Calculated properties

We ran DFT (r2SCAN) on MgZnSnF6 [P312, No. 149] and found that its bulk elastic modulus is 76 GPa.
When Ca6MnN5 [P6_3/mcm, No. 193] is calculated with DFT (r2SCAN), the bulk elastic modulus is 84 GPa.
We ran DFT (r2SCAN) on CoRuGaAl [F-43m, No. 216] and found that its bulk elastic modulus is 186 GPa.
We ran r²SCAN+rVV10 on Ba2AlSbSe5 [Cmc2_1, No. 36] and found that its bulk elastic modulus is 41 GPa.
When PtZnGa2 [Cmcm] is calculated with DFT (r2SCAN), the bulk elastic modulus is 109 GPa.
We ran DFT (r2SCAN) on LaAuGe [P6_3/mmc, No. 194] and found that its bulk elastic modulus is 88 GPa.
When TiW8 [I4/mmm, No. 139] is calculated with DFT (r2SCAN), the bulk elastic modulus is 293 GPa.
We ran r²SCAN+U on SrV2O4 [Pmmn, No. 59] and found that its bulk elastic modulus is 126 GPa.
We ran DFT (r2SCAN) on Y2FeSn6 [Cmmm] and found that its bulk elastic modulus is 65 GPa.
When Co2B [I4/mcm, No. 140] is calculated with DFT (r2SCAN), the bulk elastic modulus is 280 GPa.
We ran DFT (r2SCAN) on RhTi2Te4 [C2/m] and found that its bulk elastic modulus is 66 GPa.
When Sr3SbAs [Pmmn] is calculated with r²SCAN+rVV10, the bulk elastic modulus is 36 GPa.
When Ca2ScHfP4 [P2/m, No. 10] is calculated with DFT (r2SCAN), the bulk elastic modulus is 81 GPa.
We ran DFT (r2SCAN) on G-phase Mg6Ni16Ge7 and found that its bulk elastic modulus is 150 GPa.
We ran r²SCAN+rVV10 on SbBO3 [P-1] and found that its bulk elastic modulus is 31 GPa.
We ran DFT (r2SCAN) on YRuIrSi2 [I-4m2, No. 119] and found that its bulk elastic modulus is 176 GPa.
As measured, Bi (R-3m) has a bulk modulus of 31.5 GPa (I). We ran r²SCAN+rVV10 on rhombohedral Bi and found that its bulk elastic modulus is 35 GPa.
We ran r²SCAN+U+rVV10 on Fe(CO3)(SO4) [P-1] and found that its bulk elastic modulus is 27 GPa.
When La2AlP3 [C2/c, No. 15] is calculated with DFT (r2SCAN), the bulk elastic modulus is 71 GPa.
We ran DFT (r2SCAN) on LaRu2SiP [I4mm, No. 107] and found that its bulk elastic modulus is 127 GPa.
When Li4PbPdO6 [C2, No. 5] is calculated with DFT (r2SCAN), the bulk elastic modulus is 90 GPa.
When Ag2Au5Al2 [C2/m, No. 12] is calculated with DFT (r2SCAN), the bulk elastic modulus is 116 GPa.
When Mg8CuGa2 [C2/m, No. 12] is calculated with DFT (r2SCAN), the bulk elastic modulus is 49 GPa.
We ran r²SCAN+rVV10 on InAsS4 [I-4, No. 82] and found that its bulk elastic modulus is 23 GPa.
We ran DFT (r2SCAN) on InF3 [Pnma, No. 62] and found that its bulk elastic modulus is 18 GPa.
We ran DFT (r2SCAN) on Mo3CrGa2C2 [P3m1, No. 156] and found that its bulk elastic modulus is 189 GPa.
We ran DFT (r2SCAN) on Y4Cu2ZnAl [R-3m, No. 166] and found that its bulk elastic modulus is 69 GPa.
When VMoAs4 [Cm, No. 8] is calculated with DFT (r2SCAN), the bulk elastic modulus is 135 GPa.
We ran DFT (r2SCAN) on YScZnGa [F-43m] and found that its bulk elastic modulus is 76 GPa.
We ran DFT (r2SCAN) on TaRuRhPt [Pmmm, No. 47] and found that its bulk elastic modulus is 298 GPa.
We ran DFT (r2SCAN) on YMoSi [Pnma, No. 62] and found that its bulk elastic modulus is 123 GPa.
We ran r²SCAN+U on SnVSbO6 [P-31c] and found that its bulk elastic modulus is 206 GPa.